First-principles data

Crystal & Symmetry & Method & Remark & Maximum zone-center phonon frequency (no LO-TO splitting) [cm-1] \\
\hline
Tl$_{2}$ZnSiS$_{4}$ & C2/m & MACE-MPA-0 (machine-learned potential) & without LO-TO splitting & 369 \\